DFT results

| Formula | Space group | Case | Theory | Remark | Isotropic hyperfine coupling to arsenic-75 [MHz] | Axial hyperfine interaction parameter b for ⁷⁵As (where A∥ = a + 2b) [MHz] |
|---|---|---|---|---|---|---|
| zinc-blende GaAs | F-43m | O on As's site next to Sn on Ga's site, charge +1, spin 1/2, about C3v symmetry, nucleus: As with 4 Ga at 2.44 to 2.46 Å, 4.81 Å from the atom with the most spin, mean of 3 alike | HSE | this charge is never the stable one; the isotropic part lacks core polarization; in a test radical the isotropic part was over 25% off the all-electron value | -3.37 | 0.89 |